Simulation summary

| crystal | space group | theory | valence spin splitting [meV] | valence spin splitting coefficient α [eV Å] | conduction spin splitting [meV] | conduction spin splitting coefficient α [eV Å] |
|---|---|---|---|---|---|---|
| monoclinic ZnSnGe2O6 | C2/c | r2SCAN + spin-orbit coupling | 0.00 | 0.00 | 0.00 | 0.00 |
| BaLaInSe4 | P21/m | r2SCAN + spin-orbit coupling | 0.00 | 0.00 | 0.00 | 0.00 |
| cubic Fr2LiSbCl6 | Fm-3m | r2SCAN + spin-orbit coupling | 0.00 | 0.00 | 0.00 | 0.00 |
| rhombohedral SrGeF6 | R-3m | r2SCAN + spin-orbit coupling | 0.00 | 0.00 | 0.00 | 0.00 |
| monoclinic CsAuSeS2 | C2/c | r2SCAN + spin-orbit coupling | 0.00 | 0.00 | 0.00 | 0.00 |
| triclinic C20H16Br2 | P-1 | r2SCAN + spin-orbit coupling | 0.00 | 0.00 | 0.00 | 0.00 |
| monoclinic K2CaZn2Se4 | C2/m | r2SCAN + spin-orbit coupling | 0.00 | 0.00 | 0.00 | 0.00 |
| monoclinic K3Cu3Nb2Se8 | C2/c | r2SCAN + spin-orbit coupling | 0.00 | 0.00 | 0.00 | 0.00 |